DFT results

monoclinic Mn$_{2}$PbI$_{6}$ (#12)
functional: r2SCAN+rVV10
softest optical mode frequency at q = 0 (negative if unstable): 26.41 cm-1

rhombohedral AlV$_{3}$Nb$_{2}$ (#166)
functional: PBEsol+DMFT
maximum long-time d-shell magnetic moment in the paramagnetic phase: 0.248 μ_B
largest instantaneous d-electron local moment: 1.889 μ_B
m*/m$_{band}$: 1.246

tetragonal GaCu$_{2}$Rh (#123)
functional: HSE
bulk modulus B: 167 GPa

NbCo2Zn (Fm-3m), +2.4% biaxial strain in the (001) plane, other dimensions held
functional: LDA
DOS near E$_{F}$ (about ±0.2 eV): 0.986 states/eV per atom
avg. Fermi velocity v$_{F}$: 2.091 10⁵ m/s
spin polarization around the Fermi energy: 9.81 %
largest local spin magnetic moment μ$_{spin}$: 0.159 μ_B

orthorhombic Ag$_{3}$Zr$_{6}$TiHf$_{2}$ (#65)
functional: optB86b-vdW
DOS near E$_{F}$ (about ±0.4 eV): 0.887 states/eV per atom

rhombohedral ZrNiO$_{3}$ (#148), +0.5% equibiaxial strain in (10$\bar{1}$0)
functional: GGA-PBEsol
cell volume per atom: 11 Å³/atom

rhombohedral AuBa (#166)
functional: r²SCAN
ħω_p,ab: 2.855 eV
ρ × λ (directional average): 35.04 10⁻¹⁶ Ω m²
basal-plane ρλ: 33.89 10⁻¹⁶ Ω m²
c-axis resistivity–mean free path product: 37.60 10⁻¹⁶ Ω m²

Sr2CaZr3N6 (C2/m)
functional: GGA-PBEsol
remark: doubtful: the gap is so narrow that the bands may be inverted
effective mass of electrons: 0.22 m₀

tetragonal ordered Ta$_{0.25}$Nb$_{1.75}$Mo (#139)
functional: r²SCAN
ΔH$_{f}$: -0.1 eV/atom

ZnInAlS4 (I-4), -3% biaxial strain in the (100) plane
functional: GGA-PBEsol
cell volume per atom: 21 Å³/atom

monoclinic Pb$_{3}$S$_{2}$I$_{2}$ (#12)
functional: r²SCAN
directionally averaged hole effective mass (harmonic mean): 0.410 m₀

Nb2InC (R3m)
functional: optB88-vdW
calculated bandgap energy: 0.0 eV
measured: Nb2InC (P63/mmc): band gap 0 eV (a metal, no gap)